DFT results

formula & system & functional & remark & result \\
\hline
InGaZnO4 (amorphous, quench rate = 270 K/ps) & O atom (neighbours Ga at 1.88 Å (which has 5 O), Ga at 1.92 Å (5 O), In at 2.29 Å (6 O); 2.6 Å from the defect) at interstitial H (charge -1; as H on metal; nearest metals Ga at 1.6 Å, Zn at 2.5 Å, Zn at 2.8 Å, Ga at 3.1 Å and Ga at 3.2 Å) & LAK on r²SCAN geometries & such values missed their lab check; a learned potential made the glass; usually not the lowest form at this charge & nuclear quadrupole coupling constant C_Q of ¹⁷O -4.02 MHz; electric field gradient asymmetry parameter 0.86 \\
amorphous InGaZnO_x (In/Ga/Zn molar ratio 4/2/3) & O atom (bonded to 3 In and 1 Zn at 1.98 to 2.38 Å), non-defective cell, melt-quench realization 4 & r²SCAN with semicore states & such values missed their lab check; a learned potential made the glass & nuclear quadrupole coupling constant C_Q of ¹⁷O 2.60 MHz \\
amorphous InGaZnO_x (In/Ga/Zn molar ratio 4/1/1) & O atom (bonded to 3 In and 1 Ga; 2.73 Å from the defect) at interstitial H (charge -1; as H on metal; nearest metals Zn at 1.6 Å, In at 1.8 Å, In at 3.0 Å, Ga at 3.2 Å and In at 3.2 Å) & LAK on r²SCAN geometries & such values missed their lab check; a learned potential made the glass; usually not the lowest form at this charge & nuclear quadrupole coupling constant C_Q of ¹⁷O 2.75 MHz \\
amorphous In2O3 & O atom (bonded to 3 In; to 4 In without the defect; 2.03 Å from the defect) at an O vacancy (charge +2; the missing O was bonded to 3 In; nearest metals In at 2.1 Å, In at 2.5 Å, In at 3.3 Å, In at 3.4 Å and In at 3.5 Å) & HSE06 on r²SCAN geometries & such values missed their lab check; a learned potential made the glass; includes a lasting rearrangement of the glass; the sign means little, as η is near 1 & nuclear quadrupole coupling constant C_Q of ¹⁷O -3.89 MHz \\
amorphous InGaZnO_x (In/Ga/Zn molar ratio 2/1/1) & O atom (bonded to 2 In, 1 Ga and 1 Zn; to 3 In and 1 Ga without the defect; 3.70 Å from the defect) at an O vacancy holding one H (charge -1; as H on metal; the missing O was bonded to 3 In and 1 Zn; nearest metals In at 2.0 Å, In at 2.1 Å, Zn at 2.3 Å, In at 2.5 Å and Zn at 3.3 Å) & r²SCAN & such values missed their lab check; a learned potential made the glass; it may ionize in a larger cell; metals trap two of the electrons, and in HSE06 such forms are almost never as stable as charge +1; includes a lasting rearrangement of the glass & nuclear quadrupole coupling constant C_Q of ¹⁷O 2.32 MHz; electric field gradient asymmetry parameter 0.27 \\
amorphous InGaZnO_x (In/Ga/Zn molar ratio 5/1/3) & O atom (bonded to 3 In and 1 Zn; 3.33 Å from the defect) at an O vacancy (charge +2; the missing O was bonded to 2 In and 1 Zn; nearest metals Zn at 2.2 Å, In at 2.3 Å, In at 2.7 Å, Zn at 3.2 Å and In at 3.3 Å) & LAK on r²SCAN geometries & such values missed their lab check; a learned potential made the glass & nuclear quadrupole coupling constant C_Q of ¹⁷O 3.17 MHz \\
amorphous In-Ga mixed oxide with a molar In-to-Ga ratio of 3:1 & O atom (neighbours Ga at 1.86 Å (which has 4 O), In at 2.07 Å (5 O), In at 2.08 Å (5 O); 3.33 Å from the defect) at an O vacancy holding one H (charge +1; as H on metal; the missing O was bonded to 3 In and 1 Ga; nearest metals In at 2.1 Å, In at 2.4 Å, In at 2.5 Å, Ga at 3.2 Å and Ga at 3.4 Å) & HSE06 on r²SCAN geometries & such values missed their lab check; a learned potential made the glass; includes a lasting rearrangement of the glass & nuclear quadrupole coupling constant C_Q of ¹⁷O 3.92 MHz; electric field gradient asymmetry parameter 0.51 \\
amorphous Ga-Zn oxide (Ga:Zn = 5:1) & O atom (bonded to 3 Ga at 1.91 to 2.00 Å), defect-free, quenched sample 1 & r²SCAN with semicore states & such values missed their lab check; a learned potential made the glass & nuclear quadrupole coupling constant C_Q of ¹⁷O 3.21 MHz \\
amorphous InGaZnO_x (In/Ga/Zn molar ratio 2/1/2) & O atom (bonded to 2 Ga and 1 Zn; 2.87 Å from the defect) at an O vacancy (charge +2; the missing O was bonded to 2 Ga and 1 Zn; nearest metals Zn at 2.1 Å, Ga at 2.3 Å, Ga at 2.8 Å, Zn at 3.1 Å and In at 3.1 Å) & r²SCAN & such values missed their lab check; a learned potential made the glass & nuclear quadrupole coupling constant C_Q of ¹⁷O 5.66 MHz; electric field gradient asymmetry parameter 0.18 \\
amorphous InGaZnO_x (In/Ga/Zn molar ratio 1/1/2) & O atom (bonded to 1 In, 1 Ga and 1 Zn; 3.56 Å from the defect) at an O vacancy holding one H (charge -1; as H on metal; the missing O was bonded to 2 Ga and 1 Zn; nearest metals In at 1.8 Å, Zn at 2.1 Å, Ga at 2.7 Å, In at 3.0 Å and Ga at 3.1 Å) & LAK on r²SCAN geometries & such values missed their lab check; a learned potential made the glass; it may ionize in a larger cell; metals trap two of the electrons, and in HSE06 such forms are almost never as stable as charge +1 & nuclear quadrupole coupling constant C_Q of ¹⁷O 4.54 MHz \\
amorphous In-Zn mixed oxide with a molar In-to-Zn ratio of 2:1 & O atom (bonded to 4 In; 3.25 Å from the defect) at interstitial H (charge -1; as H on metal; nearest metals Zn at 1.7 Å, In at 2.0 Å, Zn at 2.7 Å, In at 2.8 Å and In at 3.2 Å) & HSE06 on r²SCAN geometries & such values missed their lab check; a learned potential made the glass; usually not the lowest form at this charge & nuclear quadrupole coupling constant C_Q of ¹⁷O 4.24 MHz \\
amorphous InGaZnO_x (In/Ga/Zn molar ratio 1/3/2) & O atom (bonded to 1 Ga and 2 Zn; 3.25 Å from the defect) at interstitial H (charge -1; as H on metal; nearest metals Zn at 1.7 Å, Zn at 2.1 Å, Ga at 2.5 Å, In at 3.2 Å and Zn at 3.4 Å) & HSE06 on r²SCAN geometries & such values missed their lab check; a learned potential made the glass; usually not the lowest form at this charge; the sign means little, as η is near 1 & nuclear quadrupole coupling constant C_Q of ¹⁷O 3.51 MHz \\